First-principles data

InB7P6As2 (space group P3m1)
functional: DFT-PBEsol
ΔHf: -0.3 eV/atom

Zr2N2O (space group I4/mmm)
functional: DFT-PBEsol
remark: doubtful
conduction-band effective mass: 0.32 mₑ

MnCo4Pd4 (space group I4/mmm), with the lattice vectors of MnCo4Ni4
functional: DFT-PBEsol
second-order elastic constant C13: 374.1 GPa
second-order elastic constant C33: 508.3 GPa
second-order elastic constant C44: 221.9 GPa
highest spin moment of any atom: 2.666 μ_B
Poisson's ratio from the Hill-averaged bulk and shear moduli: 0.349
speed of sound (longitudinal, polycrystalline): 6.931 km s⁻¹

Li9NTe3 (space group Pm-3m)
functional: DFT-HSE06
E_onset (α = 10 μm⁻¹): 4.334 eV
R at 589 nm: 16.91 %
real refractive index (589 nm): 2.397
extinction coefficient κ (λ = 589 nm): 0.000
real refractive index (193 nm): 2.335
extinction coefficient κ (λ = 193 nm): 1.972

TaPd (space group P4/nmm)
functional: DFT-PBEsol
volume per atom: 16 Å3/atom

ordered Cd0.5Zn0.5S (space group P3m1)
functional: DFT-PBEsol
volume per atom: 22 Å3/atom

BaPdO3 (space group P6_3mc)
functional: DFT-PBEsol
ΔHf: -1.6 eV/atom

MoRu2Al6 (space group Fmmm)
functional: PET-OMat-S (machine-learned potential)
ΔHf: -0.5 eV/atom

InGa6P7 (space group I-4m2)
functional: GFN1-xTB (tight binding)
volume per atom: 23 Å3/atom

MnNi2Al4 (space group R-3m)
functional: DFT-HSE06
near-Fermi-level density of states (DOS, window half-width ≈ 0.2 eV): 0.222 states/eV per atom
spin polarisation of the electronic states near the Fermi level: 37.21 %
highest spin moment of any atom: 3.694 μ_B

K2PbI4 (space group Imma)
functional: DFT-r2SCAN
ΘD (elastic): 128.6 K

dicobalt nitride (space group Pbcn)
functional: DFT-PBEsol
ΘD (elastic): 539.3 K

Cd2SbPO6 (space group Cmcm)
functional: DFT-r2SCAN
calculated bandgap: 3.2 eV

Hf3Ta3Si4 (space group Amm2), uniaxial [100] strain of -2%
functional: OFR2
near-Fermi-level density of states (DOS, window half-width ≈ 0.2 eV): 0.297 states/eV per atom

diiron carbide (space group I4/mcm), at 4 GPa
functional: BLYP
calculated bandgap: 0.0 eV

Mo4AuGeC2 (space group P-6m2)
functional: PBEsol+DMFT
maximum long-time d-shell magnetic moment in the paramagnetic phase: 0.083 μ_B
largest equal-time local magnetic moment of any d shell: 1.756 μ_B
quasiparticle mass renormalization: 1.100

Ga6N3PAs2 (space group P3m1)
functional: PET-OMAD-S (machine-learned potential)
ΔHf: -0.2 eV/atom

sodium zinc arsenate (space group I-4)
functional: DFT-PBEsol
lattice parameter along the a axis: 5.102 angstrom
unit cell dimension c: 7.775 angstrom
D_calc: 3.730 g/cm3
average nearest-neighbour interatomic distance: 1.843 angstrom

Pd4AgAu2 (space group C2), ordered, space group Imm2
functional: DFT (LDA)
remark: doubtful: it includes the strain energy of another functional's geometry
energy per atom referenced to the C2/c atomic arrangement: 5.131 meV/atom

AuCu3-type lanthanum tristannide
functional: DFT-PBEsol
near-Fermi-level density of states (DOS, window half-width ≈ 0.4 eV): 0.589 states/eV per atom
highest Gamma-point phonon wavenumber of the calculated cell: 148.5 cm⁻¹

Ga6AlPSb6 (space group Imm2)
functional: B3LYP+SOC
calculated minimum direct energy gap: 0.939 eV

Hf2VS2Se4 (space group P-3m1), uniaxial [0001] strain of +0.8%
functional: HSE06+D3(BJ)
volume per atom: 22 Å3/atom

B2 HfRu (space group Pm-3m), +3% [111] uniaxial strain, lateral dimensions fixed
functional: PET-MAD-S 1.6 (machine-learned potential)
min. optical phonon freq. at Γ (imag. as negative): 136.7 cm⁻¹

RbNaZn3O4 (space group Cm)
functional: DFT-PBEsol
volume per atom: 14 Å3/atom

Zr2Co2Ag (space group Immm)
functional: PET-OMat-S (machine-learned potential)
remark: without LO-TO splitting
ω_max(Γ): 264 cm⁻¹

Ti5MoCu2 (space group I4/mmm)
functional: MACE-MPA-0 (machine-learned potential)
remark: without LO-TO splitting
ω_max(Γ): 246 cm⁻¹

AlS (space group P-3m1)
functional: rev-vdW-DF2
second-order elastic constant C33: 35.50 GPa
second-order elastic constant C44: 8.99 GPa
Poisson's ratio from the Hill-averaged bulk and shear moduli: 0.256

H4CdO2F2 (space group C2/m)
functional: HSE06+BSE
electron–hole binding energy of the lowest direct excitonic state: 1.203 eV
photon energy of the first optically allowed exciton resonance: 4.585 eV
n_BSE(589 nm): 1.567

Ca2IrInO6 (space group C2/m)
functional: MACE-MPA-0 (machine-learned potential)
B0: 135 GPa

Al6Se5S (space group P3m1)
functional: rev-vdW-DF2
hole eff. mass (directional harmonic avg.): 0.426 mₑ

CIN (space group Pmmn)
functional: vdW-DF3-opt1
volume per atom: 25 Å3/atom

Ti5Ni6Al (space group Immm), with the lattice vectors of Ti5Ru6Al
functional: DFT-HSE06
calculated bandgap: 0.0 eV